[r2SCAN] Li2TaAl [F-43m], (1 0 0) slab: surface energy = 0.1 J/m²
[r2SCAN] Sr8Hf3Ge5O24 [I4/mmm]: volume = 12 Å³ per atom
[r²SCAN+rVV10] Mg2MnN2 [Ibam], (0 1 0) slab: surface energy = 1.8 J/m²
[r²SCAN+rVV10] In4Se3 [Pnnm]: density = 5.96 g/cm³, energy above competing phases = 9 meV/atom, cohesive energy = 3.22 eV/atom
[r2SCAN] Au5Zn [C2/m]: volume = 17 Å³ per atom
[r²SCAN+U+rVV10] CuNiTeSe3O10 [P1]: largest atomic moment = 1.70 μB, magnetisation = 0.00 T, lead of parallel spins over the best other order = -6 meV per magnetic atom
[r2SCAN] CaMg9Si10As20 [P21]: formation energy = -0.4 eV per atom
[r²SCAN+rVV10] Cd14SnTe16 [P-42m]: formation energy = -0.5 eV per atom